Crystal & Case & Method & Remark & Indium-115 quadrupolar coupling C_Q [MHz] & Asymmetry parameter η of the electric field gradient tensor \\
\hline
amorphous InGaZnO4 quenched at 3 K/ps & In atom (neighbours O at 2.16, 2.23, 2.26, 2.27 and 2.29 Å; H at 1.80 Å; nearest metal Ga at 3.17 Å; 1.8 Å from the defect) at an O vacancy holding one H (charge -1; as H on metal; the missing O was bonded to 3 In; nearest metals In at 1.6 Å, In at 2.1 Å, In at 2.2 Å, Ga at 2.9 Å and Ga at 3.5 Å) & HSE06 on r2SCAN geometries & such values missed their lab check, which had only other elements; a learned potential made the glass; metals trap two of the electrons, and in HSE06 such forms are almost never as stable as charge +1; the sign means little, as η is near 1 & -174 & 0.98 \\